At the r²SCAN level, a vacancy of Si in α-quartz SiO2 (P3221) (charge -4) shows a net Bader charge of one oxygen atom located 3.2 Å from the centre of the defect of -1.62 e, a net Bader charge of one oxygen atom located 3.5 Å from the centre of the defect of -1.59 e, a net Bader charge of one silicon atom located 3.6 Å from the centre of the defect of 3.17 e, a net Bader charge of one silicon atom located 4.1 Å from the centre of the defect of 3.25 e, a net Bader charge of one silicon atom located 4.4 Å from the centre of the defect of 3.19 e and a net Bader charge of one oxygen atom located 4.5 Å from the centre of the defect of -1.61 e.
According to r²SCAN on r²SCAN+rVV10 geometries, a surface O atom (bonded to Ga and In, and to C of the adsorbate; 2.6 Å below the adsorbate-free surface's top heavy atom) beside intact adsorbed CO on amorphous InGaZnO4 bearing 6.9 OH groups per square nanometer (at a coverage of 0.86/nm²) (remark: one small patch, and a learned potential made the glass; the surface is metastable, as it has a lower form; at best metastable, as a reacted form is lower; a bond of the surface opens) has a net Bader charge of the oxygen atom in the ground state of -1.26 e and a Bader charge on O in the core-hole state, including the charge of the hole of -0.76 e.
At the r²SCAN on r²SCAN+rVV10 geometries level, an O atom (in C9H17N2O3Zr; bonded to 2 O) of the adsorbed product of the step O-Zr(C5H5)(NMe2)2* + O3 → O-Zr(NMe2)2(C5H5O3)* (earlier: ZrCp(NMe2)3 binds at O-H and loses NMe2 as HNMe2) on hydroxylated (-111) surface of monoclinic ZrO2 with 4.5 bridging OH groups per nm² (at a coverage of 0.75/nm²) (remark: the product may have lower forms; less sure, as electrons probably drifted into a level that the hole pulls down) shows a Bader charge on O in the core-hole state, including the charge of the hole of 0.04 e and a Bader electron gain ΔN of the adsorbate in response to core ionization (overestimates the transferred charge) of 0.16.
At the r²SCAN level, the H_i-Ti_Hf associate in m-HfO2 (net charge +1 e) shows an average net Bader charge of 2 oxygen atoms at a distance of 3.0 Å from the defect centre of -1.31 e, a net Bader charge of one oxygen atom located 3.1 Å from the centre of the defect of -1.31 e, a net Bader charge of one hafnium atom located 3.2 Å from the centre of the defect of 2.65 e, a net Bader charge of one oxygen atom located 3.3 Å from the centre of the defect of -1.29 e, a net Bader charge of one hafnium atom located 3.4 Å from the centre of the defect of 2.64 e and a net Bader charge of one oxygen atom located 3.7 Å from the centre of the defect of -1.35 e.
According to r²SCAN, a Zn_Hf center in HfZrO4 (Pc, monoclinic) (polar orthorhombic phase, Hf and Zr in alternate (001) planes, charge -2, atom: O with 1 Zn at 2.10 Å, 2 Zr at 2.13 to 2.22 Å and 1 Hf at 2.21 Å, 2.1 Å from the defect) has a net Bader charge on O in the ground state of -1.32 e and a Δq_Bader(O) relative to the pristine bulk of 0.02 e.
At the r²SCAN on r²SCAN+rVV10 geometries level, an O atom (in CO; bonded to C) of the adsorbed product of the step Ru(dmbd)(CO)3 → Ru(dmbd)(CO)2* + CO* (dmbd = 2,3-dimethylbutadiene) on bare TiN(100) (coverage 0.86 per nm²) (remark: the product may have lower forms) shows a net Bader charge of the oxygen atom in the ground state of -1.17 e, a Bader charge on O in the core-hole state, including the charge of the hole of -0.77 e and a Bader electron gain ΔN of the adsorbate in response to core ionization (overestimates the transferred charge) of 1.00.
At the r²SCAN level, the O_i-Zr_In associate in bixbyite In2O3 (Ia-3, cubic) (charge +1, on the In site with 6 O at 2.13 to 2.23 Å, atom: O with 1 O at 1.48 Å, 1 Zr at 2.09 Å and 1 In at 2.13 Å, part of the defect) shows a net Bader charge on O in the ground state of -0.68 e and a Δq_Bader(O) relative to the pristine bulk of 0.61 e.
At the r²SCAN on r²SCAN+rVV10 geometries level, an O atom (bonded to H and C, and to Mo of the surface) of intact adsorbed CF3COOH on bare Mo(110) (coverage 0.89 per nm²) shows a net Bader charge of the oxygen atom in the ground state of -1.19 e, a Bader charge on O in the core-hole state, including the charge of the hole of -0.83 e and a Bader electron gain ΔN of the adsorbate in response to core ionization (overestimates the transferred charge) of 0.52.
At the r²SCAN level, Ge on Al's site next to interstitial O in α-Al2O3 (R-3c) (charge -3) shows a net Bader charge of one oxygen atom located 0.4 Å from the centre of the defect of -1.59 e, an average net Bader charge of 2 aluminum atoms at a distance of 1.7 Å from the defect centre of 2.52 e, a net Bader charge of one oxygen atom located 1.8 Å from the centre of the defect of -1.66 e, a net Bader charge of one aluminum atom located 2.0 Å from the centre of the defect of 2.52 e, a net Bader charge of one oxygen atom located 2.3 Å from the centre of the defect of -1.61 e and a net Bader charge of one oxygen atom located 2.5 Å from the centre of the defect of -1.68 e.
At the r²SCAN level, a Vac_O center in rhombohedral LaAlO3 (R-3c, rhombohedral) (net charge +2 e) shows an average net Bader charge of 2 oxygen atoms at a distance of 3.6 Å from the defect centre of -1.55 e and an average net Bader charge of 2 oxygen atoms at a distance of 3.8 Å from the defect centre of -1.58 e.
At the r²SCAN on r²SCAN+rVV10 geometries level, a surface O atom (bonded to H and Si, and to B of the adsorbate; donating an H bond to O; 0.1 Å below the adsorbate-free surface's top heavy atom) beside intact adsorbed BCl3 on silicon (100) surface (2×1) whose dimers each carry one hydrogen atom and one OH group, with all the groups on the same side of the row (at a coverage of 0.85/nm²) (remark: at best metastable, as a reacted form is lower) shows a net Bader charge of the oxygen atom in the ground state of -1.57 e and a Bader charge on O in the core-hole state, including the charge of the hole of -0.97 e.
At the r²SCAN level, an O_i center in TiSi2 (Fddd, orthorhombic) (most favorable position, O surrounded by 2 Si and 1 Ti atoms) shows a Bader charge on O of -1.68 e and an O Bader volume of 10.1 Å3.
At the r²SCAN level, O bound to the Si vacancy in Ti5Si3 (P63/mcm, hexagonal) (O at a site neighboring 3 Ti) shows a Bader charge on O of -1.36 e and an O Bader volume of 12.5 Å3.
At the r²SCAN on r²SCAN+rVV10 geometries level, an O atom (in OH; bonded to H, and to 3 Ru of the surface) of reacted atomic O (turned into OH (with H from the slab, on Ru)) on Ru(0001), with a full layer of H in fcc hollows (coverage 0.99 per nm²) (remark: other products may be lower) shows a net Bader charge of the oxygen atom in the ground state of -1.16 e, a Bader charge on O in the core-hole state, including the charge of the hole of -0.82 e and a Bader electron gain ΔN of the adsorbate in response to core ionization (overestimates the transferred charge) of 0.53.